Computed values

Task: estimate the GGA-PBEsol result for H migration by the interstitial mechanism in zinc-blende GaAs [F-43m] (path: the lowest for long-range travel, charge -1) (remark: the same calculation in r2SCAN missed its lab check).
Answer: lowest principal value of the saddle's elastic dipole less the ground state's orientation average (positive if it expands the crystal) -4.8 eV, middle principal value of the saddle's elastic dipole less the ground state's orientation average (positive if it expands the crystal) -3.6 eV and highest principal value of the saddle's elastic dipole less the ground state's orientation average (positive if it expands the crystal) 9.4 eV

Q: What does rev-vdW-DF2 give for BH3* → BH2* + H* on Rh(111) precovered with 23.8 B/nm² (lateral cell area: 1.01 nm²) (remark: the layer has a lower arrangement that the search missed; the surface itself rearranges; counts from the reactant's rearranged layer; the top may be too high, as its layer is in a higher form than the reactant's)?
A: The B-H distance in the transition state (breaking bond) is 2.14 Å, the magnitude of the transition state's imaginary frequency (rigid slab) is 47 cm-1, the net Bader charge on the adsorbate in the transition state is -0.23 e and the zero-point correction to the forward barrier is -0.09 eV.

Task: estimate the rev-vdW-DF2 result for splitting of chemisorbed SiHF3 into adsorbed SiHF2 and a fluorine adatom on Si-terminated TaSi2(10-12) (remark: this method missed its lab check; a lower path, on which other bonds change too, may exist).
Answer: activation barrier from the adsorbed reactant 0.84 eV and energy of the transition state relative to the gas-phase reactant 0.60 eV

Q: What does PBEsol on HSE06 geometries give for interstitial N in 4H-SiC [P63mc] (4H polytype, charge 0, spin 1/2, about Cs symmetry, nucleus: Si with 4 C at 1.85 to 1.89 Å, 4.4 Å from the atom with the most spin, mean of 2 alike)?
A: The net spin on the atom (in its Voronoi cell) is 0.009 electrons.

Q: What does HSE06-D3(BJ)//r²SCAN+rVV10 give for the reaction O-H* + MoO2Cl2 → O-MoO2Cl* + HCl at a full inhibitor layer of trichloro(propyl)silane (bound by Si(nPr)Cl3 + H* → SiC3H7Cl2* + HCl; 2.7 per nm²) on amorphous Al2O3 surface bearing 7.2 OH groups per nm² (slab cell with a surface area of 1.11 nm²) (remark: not checked against measurements; from a constrained structure, not a true saddle; one patch of a glass that a learned potential made; the slab has a lower form)?
A: The transition-state energy (relative to the separated reactants) is 0.30 eV and the activation barrier (from the adsorbed state) is 1.19 eV.

Q: What does r²SCAN give for tetragonal (P42/nmc) Hf0.5Zr0.5O2 with Al on 18.8% of the cation sites and compensating vacancies on 4.69% of the O sites (stress-free, one quasi-random Hf13Zr13Al6O61 cell) (remark: the same calculation in r2SCAN+rVV10 missed its lab check; the tetragonal cell is distorted, and is tetragonal only on average)?
A: The energy relative to the polar Pca21 phase is -69.6 meV per formula unit.

Q: What does rev-vdW-DF2//r²SCAN+rVV10 give for the reaction NH2(surface) + 1/2 Cl2(g) → Cl(surface) + 1/2 N2(g) + H2(g) on rearranged form of α-cristobalite SiO2(101) with NH2, after replacing 3.7 NH2 per nm² by Cl (1.63 nm² cell) (remark: not checked against measurements; the surface is metastable, as it has a lower form)?
A: The mean reaction energy (from zero up to this coverage) is -0.28 eV.

Task: estimate the HSE06+rVV10 on r²SCAN+rVV10 geometries result for single Au atom on freestanding monolayer 1H-WSe2 with a V_W defect (remark: the same calculation in r2SCAN+rVV10 missed its lab check).
Answer: binding energy (at its deepest site, against the free atom, positive if bound) 4.14 eV, energy relative to the free atom (at the transition state for passing through) -3.85 eV, energy relative to an adatom on the pristine sheet (at its deepest site) -3.33 eV and energy relative to an adatom on the pristine sheet (at the transition state for passing through) -3.04 eV

Task: estimate the r²SCAN+rVV10 result for Y+Nb co-substituted Hf0.5Zr0.5O2 with the tetragonal P42/nmc structure (cation-site fractions: 12.5% Y, 12.5% Nb) (stress-free, Hf12Zr12Y4Nb4O64 SQS supercell, one configuration) (remark: this method missed its lab check).
Answer: mean static permittivity (at fixed strain) 36.3, lowest principal static permittivity (at fixed strain) 22.0, middle principal static permittivity (at fixed strain) 41.4 and highest principal static permittivity (at fixed strain) 45.5

Task: estimate the HSE result for the W interstitial in monoclinic HfO2 (charge +3, spin 1/2, about C1 symmetry, nucleus: W with 7 O at 2.03 to 2.28 Å and 1 Hf at 2.52 Å, part of the defect and with the most spin) (remark: transition-metal guests' couplings missed their lab check; much of the isotropic part may be the PAW potential's error; the PAW potential made test molecules' isotropic parts too large; the orbital term is left out, and may be large; the isotropic part lacks core polarization; in a test radical the isotropic part was over 25% off the all-electron value).
Answer: principal ¹⁸³W hyperfine value (smallest in size) 22.5 MHz, principal ¹⁸³W hyperfine value (middle in size) -48.1 MHz and principal ¹⁸³W hyperfine value (largest in size) -74.0 MHz

Task: estimate the r²SCAN+SOC result for rhombohedral Y2Rh3Ge [R-3m, #166] (remark: not checked against measurements).
Answer: ballistic conductance per area (across the (0001) plane) 0.750 ×10¹⁵ S/m², ballistic conductance per area (across the (10-10) plane) 0.434 ×10¹⁵ S/m², ballistic conductance per area (across the (11-20) plane) 0.419 ×10¹⁵ S/m², ballistic conductance per area (across the (10-11) plane) 0.493 ×10¹⁵ S/m² and ballistic conductance per area (mean over all planes) 0.552 ×10¹⁵ S/m²

Q: What does RPBE give for cubic Al3Sc [Pm-3m, #221] (ordered fcc (L1_2), tensile axis ∥ [111], σ_ij = 0 except for the axial component)?
A: The true tensile stress (at 15% tensile strain) is 12.9 GPa, the true tensile stress (at 17.5% tensile strain) is 13.3 GPa, the true tensile stress (at 20% tensile strain) is 13.5 GPa, the true tensile stress (at 22.5% tensile strain) is 13.5 GPa, the true tensile stress (at 25% tensile strain) is 13.6 GPa and the true tensile stress (at 27.5% tensile strain) is 13.6 GPa.

Task: estimate the r²SCAN result for an As–O defect pair (As_N–O_N) in wurtzite GaN (defect charge of +1).
Answer: Bader charge of N (one atom 3.9 Å from the defect's centre) -1.62 e, Bader charge of N (mean over 2 atoms 4.1 Å from the defect's centre) -1.61 e and Bader charge of N (mean over 2 atoms 4.5 Å from the defect's centre) -1.61 e

Task: estimate the r²SCAN result for an In atom (bonded to 5 O; 3.90 Å from the defect) at an O vacancy (charge +2; the missing O was bonded to 3 In; nearest metals In at 2.5 Å, In at 2.9 Å, In at 3.2 Å, In at 3.6 Å and In at 3.8 Å) in amorphous In2O3 (remark: not checked against measurements; a learned potential made the glass; includes a lasting rearrangement of the glass; without the cell's charged background, about 0.2 eV higher per unit of positive charge; with the core hole its sign may differ).
Answer: initial-state In 1s binding-energy shift (relative to its element's mean in the defect-free film) -0.20 eV and initial-state In 1s binding-energy shift (relative to the same atom without the defect) -0.19 eV

Q: What does r²SCAN give for Si substituting for Ir at the Σ5 (310)[001] symmetric tilt grain boundary in CsCl-type IrAl (one solute atom per 0.85 nm²) (remark: not checked against measurements)?
A: The Rice-Wang change in the work of separation per solute atom (negative if embrittling) (solute at its most stable site on either fracture surface) is -1.20 eV, the change in the work of separation per area (solute at its most stable site on either fracture surface) is -0.23 J/m² and the free-surface segregation energy from a substitutional site in bulk IrAl (negative if bound) (solute at its most stable site on either fracture surface) is -3.79 eV.

Task: estimate the RPBE result for a 4-atom Co cluster on Ru(0001), with a quarter layer of O in hcp hollows (2×2) (lowest form found, unreacted with the surface) (remark: the same calculation in r2SCAN+rVV10 missed its lab check; a larger cell may hold a lower, longer shape; rests on an intact structure that is metastable against reacting with the surface).
Answer: binding energy per atom against isolated adatoms (positive if bound) 0.62 eV, energy to detach one atom as an isolated adatom 0.74 eV, energy per atom relative to the bulk metal 0.93 eV, binding energy per atom against free atoms (positive if bound) 3.42 eV and energy to split into adsorbed clusters of 2 and 2 atoms 1.48 eV

Q: What does r²SCAN+rVV10 give for polar orthorhombic (Pca21) ZrO2 with Nd on 6.25% of the cation sites and compensating vacancies on 1.56% of the O sites (stress-free, one quasi-random Zr30Nd2O63 cell) (remark: not checked against measurements)?
A: The mean optical permittivity is 5.00.

Task: estimate the LAK on r²SCAN geometries result for an O atom (bonded to 3 In and 1 Zn at 1.96 to 2.30 Å) in low-density a-InGaZnO4 model with ρ = 5.53 g·cm⁻³ (undefected host, quenched structure no. 1) (remark: such values missed their lab check; a learned potential made the glass).
Answer: quadrupole coupling C_Q of ¹⁷O 2.91 MHz

Q: What does ωB97X-D3(BJ) give for gaseous Ta(SH)3⁻ (doublet, rearranged, anion of: tris(sulfanyl)tantalum)?
A: The shortest Ta-S distance is 2.191 Å.

Task: estimate the GGA-PBEsol result for a W atom occupying a Co lattice site in B20 CoSi [P2_13, #198] (remark: not checked against measurements).
Answer: change in formation energy at a hydrostatic volume change of -1.5% 244 meV, change in formation energy at a hydrostatic volume change of +1.5% -234 meV, change in formation energy at -2% biaxial strain in the (001) plane 407 meV, change in formation energy at +2% biaxial strain in the (001) plane -369 meV, change in formation energy at -1% strain under uniaxial stress along [100] 71 meV and change in formation energy at +1% strain under uniaxial stress along [100] -68 meV

Q: What does rev-vdW-DF2//r²SCAN+rVV10 give for an inhibitor layer of pinacolborane (bound by HBpin + H* → BC6H12O2* + H2) on a-Si3N4 with 4.3 NH2/nm² and 4.3 NH/nm² (slab cell with a surface area of 1.16 nm²) (remark: r2SCAN+rVV10 missed its lab check on layers' densities and losses; one patch of a glass that a learned potential made; the slab has a lower form)?
A: The saturation coverage (until sites run out or further molecules gain over 0.5 eV less than the first) is 1.7 molecules per nm².

Q: What does PBE0-D3(BJ) on r²SCAN+rVV10 geometries give for one CH4 molecule in hydrogenated a-SiCN containing 21 atom % H (Si46N32C26H28 supercell) (bottleneck of one simulation box, ring composition Si11C5N6, nearest atom of the unperturbed glass 1.82 Å from the center, minimum guest–host separation r(H···H) = 1.73 Å) (remark: not checked against measurements; the glass is a bond-switching model; for the intact gas, which may also react with the glass)?
A: The barrier to permeation (highest point of the easiest path through the glass, relative to the free gas) is 0.83 eV.

Task: estimate the RPBE on rescaled rev-vdW-DF2 geometries result for Ni_Al in Al3Ti(110) (Al termination, depth 4.0 Å) (nickel relaxes away from the ideal site) (remark: the same calculation in rev-vdW-DF2 missed its lab check on pure metals).
Answer: substitution energy (Ni taken from ferromagnetic solid Ni, Al returned to solid Al) 0.86 eV

Q: What does r²SCAN+SOC + Boltzmann transport with a constant mean free path give for SrAg2 [Imma] (r2SCAN structure, axes a < b < c) (remark: the same calculation in r2SCAN missed its lab check)?
A: The ordinary weak-field Hall coefficient at 295 K (negative if electron-like) (field along a) is -4.78 ×10⁻¹⁰ m³/C, the ordinary weak-field Hall coefficient at 295 K (negative if electron-like) (field along b) is -3.21 ×10⁻¹⁰ m³/C, the ordinary weak-field Hall coefficient at 295 K (negative if electron-like) (field along c) is -2.37 ×10⁻¹⁰ m³/C and the ordinary weak-field Hall coefficient at 295 K (negative if electron-like) (averaged over directions) is -3.45 ×10⁻¹⁰ m³/C.